Calculated properties

| Crystal | Symmetry | Functional | Result |
|---|---|---|---|
| RaCrS2 | P4/nmm | r2SCAN+rVV10 | Ra-site V$_{zz}$ 9.89 ×10²¹ V/m²; quadrupole asymmetry parameter for radium 0.00; Cr-site V$_{zz}$ -4.19 ×10²¹ V/m²; quadrupole asymmetry parameter for chromium 0.00; magnitude of e²qQ/h at the Cr site 15.2 MHz; highest Cr NQR frequency 7.60 MHz |
| BaCaAsI | R3m | r2SCAN+rVV10 | Ba-site V$_{zz}$ 0.95 ×10²¹ V/m²; quadrupole asymmetry parameter for barium 0.00; magnitude of e²qQ/h at the Ba site 5.44 MHz; highest Ba NQR frequency 2.72 MHz; Ca-site V$_{zz}$ 2.03 ×10²¹ V/m²; quadrupole asymmetry parameter for calcium 0.00 |